| Compound | Space group | Theory | Remark | ΔE_mix vs. C2/c Sr2N2H and C2/c Ca2N2H [meV/atom] |
|---|---|---|---|---|
| SrCa3N4H2 | P1 | r2SCAN+SOC | doubtful: it includes the strain energy of another functional's geometry | 5.747 |